compound; case; functional; remark; result
α-quartz SiO₂(0001) surface with 9.7 geminal OH groups per nm²; "etch step (*O)SiCl3 + HCl(g) + H2O(g) → *OH + H2O(g) + SiCl4(g) (HCl breaking the last Si-O back bond, with H2O as the proton's relay; once the site has reacted with 1 HCl), 1.44 nm² cell"; r²SCAN+rVV10; a lower adsorbed state, with the proton already passed, may exist; "change in zero-point energy from the adsorbed reactant to the transition state -0.11 eV; zero-point vibrational energy (ZPVE) correction to the coadsorption energy of the two unreacted molecules 0.15 eV"
(111) face of silicon capped with hydrogen atoms; "reaction Si3H8(g) + H* → SiH3* + Si2H6(g) (exchange with a surface group; the molecule's Si atom gives one of its own H atoms to the leaving group, and takes the surface's) at a surface Si atom, 1.15 nm² cell"; r²SCAN+rVV10; -; "difference in zero-point energy between the transition state and the adsorbed state -0.05 eV; zero-point correction to E_TS, with the separated reactants as the zero of energy -0.03 eV; ZPE contribution to the adsorption energy of the precursor state before reaction 0.02 eV; zero-point correction to ΔE_rxn, from the separated reactants to the separated products 0.00 eV"
otherwise H-covered Si(001)-2×1; reaction Si2H6(g) → Si2H5* + H* (dissociative adsorption) at the two atoms of one dimer (bare Ge and bare Ge), 2.36 nm² cell; r²SCAN+rVV10; -; "difference in zero-point energy between the transition state and the adsorbed state -0.03 eV; zero-point correction to E_TS, with the separated reactants as the zero of energy 0.00 eV; ZPE contribution to the adsorption energy of the precursor state before reaction 0.03 eV; change in zero-point energy from the separated reactants to the product 0.04 eV"
chlorinated α-Al2O3(0001), with 5.1 terminal Cl and 5.1 bridging OH per nm²; etch step *AlCl + HCl(g) → *AlCl-Cl + H (on 1 Cl) (HCl splitting its H-Cl bond), 1.37 nm² cell; r²SCAN+rVV10; -; "change in zero-point energy from the adsorbed reactant to the transition state -0.06 eV; ZPE correction to E_TS (referenced to the separated reactants) -0.02 eV; zero-point contribution to the adsorption energy of the reactant 0.04 eV"
amorphous InGaZnO₄ with 6.9 OH/nm²; "reaction O-H* + O-AlMe2* → (O)2AlMe* + CH4 (later ligand exchange; following O-H* + AlMe3 → O-AlMe2* + CH4; the grafted Al is bonded to one O and one OH of the surface), 1.16 nm² cell"; r²SCAN+rVV10; one patch of a glass that a learned potential made; "ZPE contribution to the activation energy -0.07 eV; zero-point vibrational contribution to the energy of reaction to the separated products -0.01 eV"
β-Si₃N₄ (0001) surface with NH₂ and NH densities of 6.0 and 6.0 nm⁻², respectively; "reaction N-HfCl3* + N2H4 → N-HfCl2(NHNH2)* + HCl (co-reactant's ligand exchange; following N-H* + HfCl4 → N-HfCl3* + HCl; the grafted Hf is bonded to one N and three NH2 of the surface), 1.50 nm² cell"; r²SCAN+rVV10; -; "zero-point correction to the activation barrier (from an intermediate) -0.13 eV; zero-point correction to E_TS, with the separated reactants as the zero of energy -0.06 eV; ZPE contribution to the adsorption energy of the precursor state before reaction 0.06 eV; zero-point correction to ΔE_rxn, from the separated reactants to the separated products -0.11 eV"
hydrogen-passivated germanium (001) 2×1 surface at +1.5% strain parallel to the surface; reaction H* + H* → H2(g) (recombinative desorption) with one atom from each of two neighbouring top atoms that aren't dimerised (GeH-H and GeH-H), 2.64 nm² cell; r²SCAN+rVV10; -; "ZPE contribution to the activation energy -0.14 eV; zero-point vibrational contribution to the energy of reaction to the separated products -0.13 eV"
AlN(10-10) surface with every top-layer Al capped by one NH₂ and every top-layer N capped by one H; "reaction N-AlCl2* + H → N-AlCl* + HCl (ligand's removal by a hydrogen atom; following N-H* + AlCl3 → N-AlCl2* + HCl; the grafted Al is bonded to one N and two NH2 of the surface), 0.93 nm² cell"; r²SCAN+rVV10; -; "difference in zero-point energy between the transition state and the adsorbed state 0.06 eV; zero-point correction to E_TS, with the separated reactants as the zero of energy 0.11 eV; ZPE contribution to the adsorption energy of the precursor state before reaction 0.04 eV; zero-point correction to ΔE_rxn, from the separated reactants to the separated products 0.13 eV"